| Compound | Space group | Functional | Remark | Result |
|---|---|---|---|---|
| Ca3Al2O6 | I4/mmm | r2SCAN meta-GGA | - | κ_lat along the a axis at 300 K from the phonon Boltzmann equation in r2SCAN 8.49 W m-1 K-1; r2SCAN lattice thermal conductivity κL in the b direction at 300 K from the phonon Boltzmann equation 8.49 W m-1 K-1; lattice thermal conductivity along [001] at 300 K obtained by solving the BTE with r2SCAN force constants 4.68 W m-1 K-1; cutoff MFP giving half of the total lattice thermal conductivity at 300 K by the BTE with the r2SCAN meta-GGA 5.8 nm; mean κ_lat at 300 K with no phonon–isotope scattering (r2SCAN phonon BTE) 7.25 W m-1 K-1; four-phonon (4ph) share of scattering among the phonons responsible for heat transport at 300 K from the Peierls–Boltzmann equation in r2SCAN 13.4 % |
| hexagonal perovskite Ba5Nb4O15 | - | r2SCAN meta-GGA | - | κ_lat along the a axis at 300 K from the phonon Boltzmann equation in r2SCAN 2.92 W m-1 K-1; r2SCAN lattice thermal conductivity κL in the b direction at 300 K from the phonon Boltzmann equation 2.92 W m-1 K-1; lattice thermal conductivity along [001] at 300 K obtained by solving the BTE with r2SCAN force constants 2.04 W m-1 K-1; cutoff MFP giving half of the total lattice thermal conductivity at 300 K by the BTE with the r2SCAN meta-GGA 22.7 nm; mean κ_lat at 300 K with no phonon–isotope scattering (r2SCAN phonon BTE) 2.63 W m-1 K-1; four-phonon (4ph) share of scattering among the phonons responsible for heat transport at 300 K from the Peierls–Boltzmann equation in r2SCAN 8.9 % |
| Cu2CdSiTe3S | Cm | r2SCAN meta-GGA | - | κ_lat along the a axis at 300 K from the phonon Boltzmann equation in r2SCAN 3.98 W m-1 K-1; r2SCAN lattice thermal conductivity κL in the b direction at 300 K from the phonon Boltzmann equation 3.58 W m-1 K-1; lattice thermal conductivity along [001] at 300 K obtained by solving the BTE with r2SCAN force constants 3.60 W m-1 K-1; cutoff MFP giving half of the total lattice thermal conductivity at 300 K by the BTE with the r2SCAN meta-GGA 138.1 nm; mean κ_lat at 300 K with no phonon–isotope scattering (r2SCAN phonon BTE) 3.61 W m-1 K-1; four-phonon (4ph) share of scattering among the phonons responsible for heat transport at 300 K from the Peierls–Boltzmann equation in r2SCAN 12.8 % |
| ordered CuIn0.5Al0.5S2 | I-4 | r2SCAN meta-GGA | - | κ_lat along the a axis at 300 K from the phonon Boltzmann equation in r2SCAN 6.49 W m-1 K-1; r2SCAN lattice thermal conductivity κL in the b direction at 300 K from the phonon Boltzmann equation 6.49 W m-1 K-1; lattice thermal conductivity along [001] at 300 K obtained by solving the BTE with r2SCAN force constants 5.88 W m-1 K-1; cutoff MFP giving half of the total lattice thermal conductivity at 300 K by the BTE with the r2SCAN meta-GGA 170.5 nm; mean κ_lat at 300 K with no phonon–isotope scattering (r2SCAN phonon BTE) 6.31 W m-1 K-1; four-phonon (4ph) share of scattering among the phonons responsible for heat transport at 300 K from the Peierls–Boltzmann equation in r2SCAN 15.3 % |
| Ba2CrTaO6 | P63/mmc | r2SCAN meta-GGA | without scattering by spins | κ_lat along the a axis at 300 K from the phonon Boltzmann equation in r2SCAN 5.92 W m-1 K-1; r2SCAN lattice thermal conductivity κL in the b direction at 300 K from the phonon Boltzmann equation 5.92 W m-1 K-1; lattice thermal conductivity along [001] at 300 K obtained by solving the BTE with r2SCAN force constants 5.54 W m-1 K-1; mean κ_lat at 300 K with no phonon–isotope scattering (r2SCAN phonon BTE) 5.87 W m-1 K-1; maximum directional lattice thermal conductivity at 300 K from the Boltzmann transport equation with r2SCAN 5.92 W m-1 K-1 |
| La2ZnPdO6 | P21/c | r2SCAN meta-GGA | - | κ_lat along the a axis at 300 K from the phonon Boltzmann equation in r2SCAN 4.20 W m-1 K-1; r2SCAN lattice thermal conductivity κL in the b direction at 300 K from the phonon Boltzmann equation 3.25 W m-1 K-1; lattice thermal conductivity along [001] at 300 K obtained by solving the BTE with r2SCAN force constants 4.28 W m-1 K-1; cutoff MFP giving half of the total lattice thermal conductivity at 300 K by the BTE with the r2SCAN meta-GGA 39.4 nm; mean κ_lat at 300 K with no phonon–isotope scattering (r2SCAN phonon BTE) 3.88 W m-1 K-1; four-phonon (4ph) share of scattering among the phonons responsible for heat transport at 300 K from the Peierls–Boltzmann equation in r2SCAN 6.1 % |
| TlGaO2 | Ima2 | r2SCAN meta-GGA | - | κ_lat along the a axis at 300 K from the phonon Boltzmann equation in r2SCAN 1.62 W m-1 K-1; r2SCAN lattice thermal conductivity κL in the b direction at 300 K from the phonon Boltzmann equation 1.66 W m-1 K-1; lattice thermal conductivity along [001] at 300 K obtained by solving the BTE with r2SCAN force constants 1.71 W m-1 K-1; cutoff MFP giving half of the total lattice thermal conductivity at 300 K by the BTE with the r2SCAN meta-GGA 2.6 nm; mean κ_lat at 300 K with no phonon–isotope scattering (r2SCAN phonon BTE) 1.67 W m-1 K-1; four-phonon (4ph) share of scattering among the phonons responsible for heat transport at 300 K from the Peierls–Boltzmann equation in r2SCAN 23.5 % |
| CsGaS2-mC16 | C2/c | r2SCAN meta-GGA | - | κ_lat along the a axis at 300 K from the phonon Boltzmann equation in r2SCAN 0.94 W m-1 K-1; r2SCAN lattice thermal conductivity κL in the b direction at 300 K from the phonon Boltzmann equation 0.46 W m-1 K-1; lattice thermal conductivity along [001] at 300 K obtained by solving the BTE with r2SCAN force constants 3.55 W m-1 K-1; cutoff MFP giving half of the total lattice thermal conductivity at 300 K by the BTE with the r2SCAN meta-GGA 8.7 nm; mean κ_lat at 300 K with no phonon–isotope scattering (r2SCAN phonon BTE) 1.55 W m-1 K-1; four-phonon (4ph) share of scattering among the phonons responsible for heat transport at 300 K from the Peierls–Boltzmann equation in r2SCAN 22.0 % |
| SiSeS | P21/c | r2SCAN+rVV10 | - | κ_lat along the a axis at 300 K from the phonon Boltzmann equation in r2SCAN 1.26 W m-1 K-1; r2SCAN lattice thermal conductivity κL in the b direction at 300 K from the phonon Boltzmann equation 2.98 W m-1 K-1; lattice thermal conductivity along [001] at 300 K obtained by solving the BTE with r2SCAN force constants 6.03 W m-1 K-1; cutoff MFP giving half of the total lattice thermal conductivity at 300 K by the BTE with the r2SCAN meta-GGA 21.6 nm; mean κ_lat at 300 K with no phonon–isotope scattering (r2SCAN phonon BTE) 3.39 W m-1 K-1; four-phonon (4ph) share of scattering among the phonons responsible for heat transport at 300 K from the Peierls–Boltzmann equation in r2SCAN 13.3 % |
| Mg2GaAsN4 | Pmn21 | r2SCAN meta-GGA | - | κ_lat along the a axis at 300 K from the phonon Boltzmann equation in r2SCAN 66.88 W m-1 K-1; r2SCAN lattice thermal conductivity κL in the b direction at 300 K from the phonon Boltzmann equation 45.71 W m-1 K-1; lattice thermal conductivity along [001] at 300 K obtained by solving the BTE with r2SCAN force constants 65.05 W m-1 K-1; cutoff MFP giving half of the total lattice thermal conductivity at 300 K by the BTE with the r2SCAN meta-GGA 283.5 nm; mean κ_lat at 300 K with no phonon–isotope scattering (r2SCAN phonon BTE) 61.33 W m-1 K-1; four-phonon (4ph) share of scattering among the phonons responsible for heat transport at 300 K from the Peierls–Boltzmann equation in r2SCAN 2.0 % |
| BaSiO3 | R-3m | r2SCAN meta-GGA | - | κ_lat along the a axis at 300 K from the phonon Boltzmann equation in r2SCAN 3.32 W m-1 K-1; r2SCAN lattice thermal conductivity κL in the b direction at 300 K from the phonon Boltzmann equation 3.32 W m-1 K-1; lattice thermal conductivity along [001] at 300 K obtained by solving the BTE with r2SCAN force constants 5.87 W m-1 K-1; cutoff MFP giving half of the total lattice thermal conductivity at 300 K by the BTE with the r2SCAN meta-GGA 26.3 nm; mean κ_lat at 300 K with no phonon–isotope scattering (r2SCAN phonon BTE) 4.18 W m-1 K-1; four-phonon (4ph) share of scattering among the phonons responsible for heat transport at 300 K from the Peierls–Boltzmann equation in r2SCAN 5.9 % |
| ordered Ga0.5Al0.5O | R-3m | r2SCAN meta-GGA | without scattering by electrons | κ_lat along the a axis at 300 K from the phonon Boltzmann equation in r2SCAN 45.83 W m-1 K-1; r2SCAN lattice thermal conductivity κL in the b direction at 300 K from the phonon Boltzmann equation 45.83 W m-1 K-1; lattice thermal conductivity along [001] at 300 K obtained by solving the BTE with r2SCAN force constants 22.74 W m-1 K-1; mean κ_lat at 300 K with no phonon–isotope scattering (r2SCAN phonon BTE) 38.67 W m-1 K-1; maximum directional lattice thermal conductivity at 300 K from the Boltzmann transport equation with r2SCAN 45.83 W m-1 K-1 |
| inverse spinel Mg2SnO4 | Imma | r2SCAN meta-GGA | - | κ_lat along the a axis at 300 K from the phonon Boltzmann equation in r2SCAN 21.60 W m-1 K-1; r2SCAN lattice thermal conductivity κL in the b direction at 300 K from the phonon Boltzmann equation 29.16 W m-1 K-1; lattice thermal conductivity along [001] at 300 K obtained by solving the BTE with r2SCAN force constants 20.77 W m-1 K-1; cutoff MFP giving half of the total lattice thermal conductivity at 300 K by the BTE with the r2SCAN meta-GGA 136.3 nm; mean κ_lat at 300 K with no phonon–isotope scattering (r2SCAN phonon BTE) 24.79 W m-1 K-1; four-phonon (4ph) share of scattering among the phonons responsible for heat transport at 300 K from the Peierls–Boltzmann equation in r2SCAN 2.7 % |
| Sr6N3I2Br | P-3m1 | r2SCAN meta-GGA | - | κ_lat along the a axis at 300 K from the phonon Boltzmann equation in r2SCAN 3.37 W m-1 K-1; r2SCAN lattice thermal conductivity κL in the b direction at 300 K from the phonon Boltzmann equation 3.37 W m-1 K-1; lattice thermal conductivity along [001] at 300 K obtained by solving the BTE with r2SCAN force constants 1.72 W m-1 K-1; cutoff MFP giving half of the total lattice thermal conductivity at 300 K by the BTE with the r2SCAN meta-GGA 12.0 nm; mean κ_lat at 300 K with no phonon–isotope scattering (r2SCAN phonon BTE) 2.83 W m-1 K-1; four-phonon (4ph) share of scattering among the phonons responsible for heat transport at 300 K from the Peierls–Boltzmann equation in r2SCAN 9.1 % |
| spinel HgAl2S4 | - | r2SCAN+rVV10 | - | κ_lat along the a axis at 300 K from the phonon Boltzmann equation in r2SCAN 3.84 W m-1 K-1; r2SCAN lattice thermal conductivity κL in the b direction at 300 K from the phonon Boltzmann equation 3.84 W m-1 K-1; lattice thermal conductivity along [001] at 300 K obtained by solving the BTE with r2SCAN force constants 3.84 W m-1 K-1; cutoff MFP giving half of the total lattice thermal conductivity at 300 K by the BTE with the r2SCAN meta-GGA 11.4 nm; mean κ_lat at 300 K with no phonon–isotope scattering (r2SCAN phonon BTE) 3.87 W m-1 K-1; four-phonon (4ph) share of scattering among the phonons responsible for heat transport at 300 K from the Peierls–Boltzmann equation in r2SCAN 9.0 % |
| ordered Sn0.875Ge0.125O2 | Immm | r2SCAN meta-GGA | - | κ_lat along the a axis at 300 K from the phonon Boltzmann equation in r2SCAN 25.40 W m-1 K-1; r2SCAN lattice thermal conductivity κL in the b direction at 300 K from the phonon Boltzmann equation 24.66 W m-1 K-1; lattice thermal conductivity along [001] at 300 K obtained by solving the BTE with r2SCAN force constants 29.01 W m-1 K-1; cutoff MFP giving half of the total lattice thermal conductivity at 300 K by the BTE with the r2SCAN meta-GGA 74.6 nm; mean κ_lat at 300 K with no phonon–isotope scattering (r2SCAN phonon BTE) 27.40 W m-1 K-1; four-phonon (4ph) share of scattering among the phonons responsible for heat transport at 300 K from the Peierls–Boltzmann equation in r2SCAN 3.4 % |